Calculated properties

At the DFT-r2SCAN level, FeHC$_{5}$O$_{4}$ (No. 12) shows an elastic shear modulus of 28.8 GPa, an elastic modulus (E) of 75.3 GPa, a transverse contraction ratio of 0.31, a ρ of 2.70 g/cm3, a modulus of hydrostatic compression of 45.2 GPa and a universal anisotropy factor A$_{U}$ of 4.8.
According to DFT-r2SCAN, Sr$_{4}$Rh$_{3}$Zn (No. 25) has an elastic shear modulus of 19.2 GPa, an elastic modulus (E) of 49.9 GPa, a transverse contraction ratio of 0.30, a ρ of 5.39 g/cm3, a modulus of hydrostatic compression of 40.2 GPa and a universal anisotropy factor A$_{U}$ of 0.76.
According to r2SCAN+rVV10, Y$_{4}$CI$_{5}$ (No. 12) has an elastic shear modulus of 23.1 GPa, an elastic modulus (E) of 55.9 GPa, a transverse contraction ratio of 0.21, a ρ of 5.48 g/cm3, a modulus of hydrostatic compression of 30.4 GPa and a universal anisotropy factor A$_{U}$ of 0.36.
At the DFT-r2SCAN level, K$_{2}$HgO$_{2}$ (No. 139) shows an elastic shear modulus of 15.7 GPa, an elastic modulus (E) of 40.8 GPa, a transverse contraction ratio of 0.30, a ρ of 4.87 g/cm3, a modulus of hydrostatic compression of 31.5 GPa and a universal anisotropy factor A$_{U}$ of 1.3.
At the r2SCAN+U level, Ca$_{2}$Mo$_{3}$O$_{8}$ (No. 186) shows an elastic shear modulus of 37.0 GPa, an elastic modulus (E) of 101 GPa, a transverse contraction ratio of 0.36, a ρ of 4.60 g/cm3, a modulus of hydrostatic compression of 113 GPa and a universal anisotropy factor A$_{U}$ of 0.52.
According to DFT-r2SCAN, V$_{5}$Cr (No. 65) has an elastic shear modulus of 32.2 GPa, an elastic modulus (E) of 90.8 GPa, a transverse contraction ratio of 0.41, a ρ of 6.56 g/cm3, a modulus of hydrostatic compression of 164 GPa and a universal anisotropy factor A$_{U}$ of 3.2.
At the DFT-r2SCAN level, La$_{2}$Mg$_{4}$RuPd (No. 38) shows an elastic shear modulus of 24.3 GPa, an elastic modulus (E) of 63.1 GPa, a transverse contraction ratio of 0.30, a ρ of 5.13 g/cm3, a modulus of hydrostatic compression of 51.9 GPa and a universal anisotropy factor A$_{U}$ of 1.1.
At the DFT-r2SCAN level, La$_{2}$NiRh$_{4}$Sb$_{3}$ (No. 115) shows an elastic shear modulus of 36.1 GPa, an elastic modulus (E) of 98.9 GPa, a transverse contraction ratio of 0.37, a ρ of 8.97 g/cm3, a modulus of hydrostatic compression of 125 GPa and a universal anisotropy factor A$_{U}$ of 0.48.
At the DFT-r2SCAN level, Ni$_{3}$AuSb$_{8}$ (No. 148) shows an elastic shear modulus of 50.9 GPa, an elastic modulus (E) of 129 GPa, a transverse contraction ratio of 0.27, a ρ of 8.62 g/cm3, a modulus of hydrostatic compression of 93.0 GPa and a universal anisotropy factor A$_{U}$ of 0.43.
According to DFT-r2SCAN, β-lanthanum disulfide has an elastic shear modulus of 40.7 GPa, an elastic modulus (E) of 103 GPa, a transverse contraction ratio of 0.26, a ρ of 4.82 g/cm3, a modulus of hydrostatic compression of 70.9 GPa and a universal anisotropy factor A$_{U}$ of 0.14. Experimentally, LaS2 (cubic) has a density of 4.9 g/cm³ (theoretical density).
According to DFT-r2SCAN, Lu$_{4}$(Te$_{4}$O$_{10}$)(SO$_{4}$)$_{4}$ (No. 2) has an elastic shear modulus of 27.2 GPa, an elastic modulus (E) of 63.0 GPa, a transverse contraction ratio of 0.16, a ρ of 5.27 g/cm3, a modulus of hydrostatic compression of 27.3 GPa and a universal anisotropy factor A$_{U}$ of 1.5.
According to DFT-r2SCAN, Sc$_{6}$Ni$_{5}$Cu (No. 65) has an elastic shear modulus of 47.7 GPa, an elastic modulus (E) of 125 GPa, a transverse contraction ratio of 0.32, a ρ of 5.49 g/cm3, a modulus of hydrostatic compression of 113 GPa and a universal anisotropy factor A$_{U}$ of 0.02.
According to DFT-r2SCAN, Sr2CaAg (Pnma) has an elastic shear modulus of 8.7 GPa, an elastic modulus (E) of 22.7 GPa, a transverse contraction ratio of 0.30, a ρ of 3.33 g/cm3, a modulus of hydrostatic compression of 19.1 GPa and a universal anisotropy factor A$_{U}$ of 0.65.
At the DFT-r2SCAN level, TaVAl (Amm2) shows an elastic shear modulus of 92.3 GPa, an elastic modulus (E) of 235 GPa, a transverse contraction ratio of 0.27, a ρ of 9.33 g/cm3, a modulus of hydrostatic compression of 174 GPa and a universal anisotropy factor A$_{U}$ of 0.11.
According to DFT-r2SCAN, YScPt$_{6}$ (No. 123) has an elastic shear modulus of 83.5 GPa, an elastic modulus (E) of 220 GPa, a transverse contraction ratio of 0.32, a ρ of 16.4 g/cm3, a modulus of hydrostatic compression of 200 GPa and a universal anisotropy factor A$_{U}$ of 0.23.
At the DFT-r2SCAN level, Ti$_{8}$NiAu$_{3}$ (No. 123) shows an elastic shear modulus of 59.4 GPa, an elastic modulus (E) of 157 GPa, a transverse contraction ratio of 0.32, a ρ of 8.74 g/cm3, a modulus of hydrostatic compression of 147 GPa and a universal anisotropy factor A$_{U}$ of 1.4.